Calculated properties

Q: What does r2SCAN+rVV10 give for SnBr4 [P2_1/c]?
A: The conduction-band effective mass is 0.80 m_e.

Task: estimate the r2SCAN meta-GGA result for Mg4GaSn [P4/mmm].
Answer: volume per atom 24.1 Å³ per atom

Q: What does r2SCAN+rVV10 give for AgScP2Se6 [P-31c]?
A: The mean Bader effective charge QB of Ag is 0.37 e, the mean Bader effective charge QB of Sc is 1.78 e, the mean Bader effective charge QB of P is 0.42 e and the mean Bader effective charge QB of Se is -0.50 e.

Q: What does r2SCAN+U+rVV10 give for RbCu2NiCl8 [P-3]?
A: The magnetic moment at the Cu site is 0.59 μB and the magnetic moment at the Ni site is -1.53 μB.

Task: estimate the r2SCAN+rVV10 result for Cs2CuAuBr2Cl4 [I4/mmm].
Answer: computed direct gap Eg^dir 0.44 eV and computed band gap with SOC 0.41 eV

Q: What does r2SCAN+rVV10 give for CsHBr2 [I4/mcm]?
A: The ΔEf is -1.19 eV atom⁻¹.

Task: estimate the r2SCAN meta-GGA result for SrIn2Sn2 [P-3m1].
Answer: ΔEf -0.38 eV atom⁻¹

Task: estimate the r2SCAN meta-GGA result for Ba3Zn8 [Immm].
Answer: shortest Zn–Zn distance 2.60 angstrom and first-neighbor distance r(Ba–Zn) 3.46 angstrom

Q: What does r2SCAN meta-GGA give for AgNiPd2O6 [C2/m]?
A: The Weiss temperature θW is -5.3 K.

Q: What does r2SCAN+rVV10 give for MnAl2Po4 [I-42m]?
A: The electron DOS effective mass is 0.12 m_e, the conduction-band effective DOS at 300 K is 1.1e+18 per cm³, the separation between the lowest conduction band and the next one of the same spin is 0.26 eV, the effective mass (holes) is 0.68 m_e, the hole density-of-states effective mass is 4.9 m_e and the effective density of states at the valence band edge at 300 K is 2.8e+20 per cm³.

Q: What does r2SCAN+rVV10 give for C7H9NO4S [P-1]?
A: The electron effective mass along an axis tilted 5 degrees from [10−1] is 2.0 m_e, the electron effective mass along an axis tilted 9 degrees from [101] is 3.5 m_e and the electron effective mass at 9° from the normal to the ac plane is 15 m_e.

Task: estimate the r2SCAN meta-GGA result for Hf5NbC5 [C2/m].
Answer: (ρλ)_max (worst transport axis) 22.1 ×10⁻¹⁶ Ω m²

Task: estimate the r2SCAN meta-GGA result for Pd3Bi2Sb2 [C2/m].
Answer: hyperbolic bandwidth 0.00 eV and average interband contribution to Im(ε) in the 800–2500 nm range 54

Q: What does HSE06 hybrid DFT give for LaScAg2Sn2 [P3m1]?
A: The computed VBM–CBM gap is 0.00 eV.

Task: estimate the r2SCAN+U result for CuCoPdO4 [Imma].
Answer: first-neighbor distance r(Co–O) 1.92 angstrom, first-neighbor distance r(Cu–O) 2.01 angstrom and first-neighbor distance r(Pd–O) 2.02 angstrom

Task: estimate the r2SCAN+SOC result for Na3SrB5O10 [P-1].
Answer: SOC-induced valence-band spin splitting 0.00 meV, linear spin-splitting coefficient for holes 0.00 eV Å, conduction-electron spin splitting 0.00 meV and k-linear conduction-band spin-splitting coefficient 0.00 eV Å

Q: What does r2SCAN meta-GGA give for Rb2Mg3ScF12 [R-3m]?
A: The volume per atom is 15.5 Å³ per atom.

Task: estimate the r2SCAN meta-GGA result for Sr2ZrIrO6 [P21/c].
Answer: (ρλ)_max (worst transport axis) 34.1 ×10⁻¹⁶ Ω m² and spin polarization of the current -100 %

Task: estimate the r2SCAN+U result for RbK2UBr6 [R3].
Answer: magnetic moment at the U site 2.79 μB

Q: What does r2SCAN+U give for tavorite LiFe(PO4)(OH)?
A: The occupation n_2p per O atom is 5.1 and the centroid of the occupied O 2p PDOS (E_VBM = 0) is -2.91 eV.

Q: What does r2SCAN meta-GGA give for Ba2Cu3AgAs4 [P-4m2]?
A: The rigidity modulus is 34.0 GPa, the Young modulus is 88.4 GPa, the Poisson's ratio is 0.30, the density ρ is 6.99 g cm⁻³, the bulk modulus under hydrostatic loading is 73.6 GPa and the Ranganathan–Ostoja-Starzewski anisotropy index is 0.47.

Task: estimate the HSE06 hybrid DFT result for Sc4NS [C2/m].
Answer: magnitude of the largest Sc magnetic moment within atomic spheres 0.12 μB

Task: estimate the r2SCAN meta-GGA result for InTiSe2 [P-6m2].
Answer: average interband contribution to Im(ε) in the 800–2500 nm range 18

Task: estimate the r2SCAN meta-GGA result for Tl2C2O4 [P21/c].
Answer: zz component of the Tl electric-field-gradient tensor in its principal axis system -8.87 ×10²¹ V/m², EFG asymmetry parameter η at the Tl site 0.17, zz component of the C electric-field-gradient tensor in its principal axis system 3.80 ×10²¹ V/m² and EFG asymmetry parameter η at the C site 0.26